Calculated properties

When the gas-phase dissociative ionization e⁻ + IrF2(NH2) → IrF(NH2)⁺ + F + 2 e⁻ is calculated with PBE0-D3(BJ)//ωB97X-D3(BJ) (remark: not checked against measurements), the thermochemical threshold at 0 K is 12.76 eV. When the gas-phase dissociative ionization e⁻ + AlH2(nBu) → AlH2⁺ + nBu + 2 e⁻ is calculated with ωB97M-V//ωB97X-D3(BJ) (remark: not checked against measurements), the thermochemical threshold at 0 K is 10.38 eV. When the gas-phase dissociative electron attachment e⁻ + MoCpMe(CO)3 → MoCp(CO)3 + CH3⁻ is calculated with B2GP-PLYP-D3(BJ)//ωB97X-D3(BJ) (remark: not checked against measurements), the thermochemical threshold at 0 K is 2.01 eV. We ran PBE0-D3(BJ)//ωB97X-D3(BJ) on dissociative electron attachment to gas-phase WI producing W⁻ and I (remark: not checked against measurements; includes a large, rough spin-orbit shift) and found that its thermochemical threshold at 0 K is 2.14 eV.